First-principles data

NaAgCdGeSe4 (I-4); HSE06; theoretical band gap Eg 1.84 eV
orthorhombic Mg3CdS4 (Cmmm); HSEsol; theoretical band gap Eg 2.52 eV
tetragonal Sn3HfO8 (P-4m2), at 2.5 GPa; HSE12s; theoretical band gap Eg 4.72 eV
monoclinic LuSbI6 (C2), -1% biaxial strain in the (001) plane; optB88-vdW; theoretical band gap Eg 2.24 eV